Computed values

* orthorhombic FeLa2N3 (Immm, No. 71): r2SCAN maximum local spin magnetic moment μ_spin within a sphere 2.33 Bohr magnetons
* tetragonal Al4Fe5Ta (P4/mmm, No. 123): r2SCAN maximum local spin magnetic moment μ_spin within a sphere 2.17 Bohr magnetons